## transition state in the aqueous cleavage of the W-N bond of WO2(OH)-NHWO2OH (a cluster model of the oxidised surface of a nitride of W) by acid hydrolysis with H3O⁺, 3 further explicit waters, etchant at 1 mol/L, hydrolysis; at this point: W-N breaks
ωB97M-V/SMD//B3LYP-D4 results
Wiberg index of the scissile W–N bond to the leaving group: 0.07
intrinsic atomic orbital partial charge on the central tungsten atom: 2.08 e
leaving N atom charge (IAO): -0.91 e

## first saddle point for W-N bond cleavage in WO2(OH)-NHWO2OH, a cluster model of an oxidised tungsten nitride surface, by H3PO4 in water, 3 further explicit waters, etchant at 1 mol/L, a path on which the metal first binds the new group; at this point: W-O forms and H transfer
ωB97M-V/SMD//B3LYP-D4 results
Wiberg index of the scissile W–N bond to the leaving group: 0.45
intrinsic atomic orbital partial charge on the central tungsten atom: 2.06 e
leaving N atom charge (IAO): -0.95 e
W-O WBO (bond being formed): 0.08